| crystal | symmetry | system | method | result |
|---|---|---|---|---|
| InHBrI | R3m, No. 160 | with the lattice vectors of YHBrI | rVV10 | mean distance to the closest neighbouring atom 2.688 Å; mean distance d_avg of the 3 nearest atoms from the In site 2.273 Å |
| Ti3V2WRh3Ga3 | Imm2, No. 44 | - | HISS | calculated band gap E_g 0.00 eV |
| ordered Zr0.5Ti2.5Te2 | Cmmm, No. 65 | - | rVV10 | ΔH_f -0.50 eV per atom |
| BaAlAu2Ga | I-4m2, No. 119 | with the lattice vectors of BaMgAu2Ga | r2SCAN+D3(BJ)-ATM+SOC | density of states within about 0.2 eV of the Fermi energy 0.519 states/eV per atom |